DFT results

* HgZn3S3Se (R3m), neutral Zn-on-Hg antisite, 32-atom cell, from the pure elements: HSE06 hybrid DFT defect formation energy -1.5 eV
* Cd5ZnS3Se3 (R3), neutral Cd vacancy (site 1 of 3), 24-atom cell, from the pure elements: WC (remark: doubtful: it includes the strain energy of another functional's geometry) defect formation energy 3.3 eV
* Mg5AgZn2 (Fmmm), neutral O interstitial, 32-atom cell, from the pure elements: TM (remark: doubtful: it includes the strain energy of another functional's geometry) defect formation energy -3.7 eV
* In6P2AsSb3 (Pm), point defect Sb_{In}× (site 1 of 6), supercell size: 24 atoms, reference: pure elements: r2SCAN meta-GGA defect formation energy 1.7 eV
* Zr2Pd2Cu2GaAl (P-4m2), point defect Pd_{Cu}×, supercell size: 32 atoms, reference: pure elements: PET-OMAD-S (machine-learned potential) defect formation energy -0.8 eV
* Ca3Y (P4/nmm), neutral Ca vacancy (site 1 of 3), 32-atom cell, Ca-rich: HSE06 hybrid DFT (remark: doubtful: it includes the strain energy of another functional's geometry) defect formation energy 1.2 eV
* CsLiTlBi (R3m), point defect Bi_{i}×, supercell size: 32 atoms, reference: pure elements: vdW-DF (remark: doubtful: it includes the strain energy of another functional's geometry) defect formation energy 1.1 eV
* Mg4CuGa (C2/c), point defect Cu_{Ga}×, supercell size: 24 atoms, reference: pure elements: GAM (remark: doubtful: it includes the strain energy of another functional's geometry) defect formation energy 0.3 eV
* BaMgAsH (P4/nmm), neutral As vacancy, 32-atom cell, from the pure elements: HSE06 hybrid DFT (remark: doubtful: it includes the strain energy of another functional's geometry) defect formation energy 4.0 eV
* SrCaPd4In2 (P-6m2), point defect V_{Sr}×, supercell size: 32 atoms, reference: pure elements: r2SCAN+SOC (remark: doubtful: it includes the strain energy of another functional's geometry) defect formation energy 3.3 eV
* Mg4Au3Bi (R-3m), point defect B_{i}×, supercell size: 32 atoms, reference: pure elements: vdW-DF2 (remark: doubtful: it includes the strain energy of another functional's geometry) defect formation energy 2.7 eV
* Sr5Tl3 (Fmmm), point defect V_{Sr}× (site 1 of 3), Tl-rich limit, 32-atom supercell: PET-MAD-S 1.6 (machine-learned potential) defect formation energy 0.7 eV
* MgPd4Zn2Ga (P4/mmm), point defect Ga_{Zn}× (next to 4 Mg and 8 Pd), supercell size: 32 atoms, reference: pure elements: DFT (PBEsol) defect formation energy -0.1 eV
* YSc3Al4N8 (Cm), neutral Sc vacancy (site 3 of 3), 64-atom cell, from the pure elements: optB88-vdW (remark: doubtful: it includes the strain energy of another functional's geometry) defect formation energy 8.5 eV
* Ca2Pt2Ge (Fdd2), point defect V_{Pt}×, supercell size: 30 atoms, reference: pure elements: r2SCAN+D3(BJ)-ATM defect formation energy 2.2 eV
* Sr4ZnIn (P4/mmm), point defect V_{Sr}× (13-fold site), supercell size: 24 atoms, reference: pure elements: r2SCAN meta-GGA defect formation energy 1.5 eV